Q: What does HSE06 give for TlCr3O8 (thallium chromium oxide) (P-3)?
A: The calculated least direct gap is 3.17 eV and the calculated band gap with spin-orbit coupling is 3.04 eV.

Task: estimate the r2SCAN+rVV10 result for BaPbHgCl6 (barium lead mercury chloride) (P-31c).
Answer: calculated least direct gap 3.28 eV and calculated band gap with spin-orbit coupling 3.26 eV

Task: estimate the HSE06 result for BiNiTaO6 (P42nm).
Answer: calculated least direct gap 2.67 eV and calculated band gap with spin-orbit coupling 2.64 eV

Task: estimate the HSE06 result for As1 Ge1 O4 Tl1 (P2_1/m).
Answer: calculated least direct gap 4.15 eV, calculated band gap with spin-orbit coupling 4.04 eV and calculated least direct gap with spin-orbit coupling 4.04 eV

Q: What does HSE06 give for Fr2YAgI6 (Fm-3m)?
A: The calculated least direct gap is 3.77 eV, the calculated band gap with spin-orbit coupling is 3.38 eV and the calculated least direct gap with spin-orbit coupling is 3.53 eV.

Q: What does HSE06 give for Rb2PdBr3F (Amm2)?
A: The calculated least direct gap is 2.55 eV and the calculated band gap with spin-orbit coupling is 2.49 eV.

Task: estimate the HSE06 result for KLi2CuI4 (potassium lithium copper iodide) (I-42m).
Answer: calculated least direct gap 4.08 eV, calculated band gap with spin-orbit coupling 3.86 eV and calculated least direct gap with spin-orbit coupling 3.86 eV

Q: What does HSE06 give for Fe2 Ge1 O5 (P-1)?
A: The calculated least direct gap is 3.25 eV.

Task: estimate the r2SCAN+rVV10 result for PrLuSe3 (praseodymium lutetium selenide) (Cmcm) (remark: 4f levels left out).
Answer: calculated least direct gap 1.16 eV

Q: What does HSE06 give for Cs2 F2 I4 Ti1 (C2/m)?
A: The calculated least direct gap is 1.83 eV, the calculated band gap with spin-orbit coupling is 1.73 eV and the calculated least direct gap with spin-orbit coupling is 1.79 eV.

Task: estimate the HSE06 result for thortveitite-type manganese(II) pyrophosphate.
Answer: calculated least direct gap 5.41 eV

Q: What does r2SCAN give for Y6O5F8 (P21/c)?
A: The calculated least direct gap is 5.85 eV.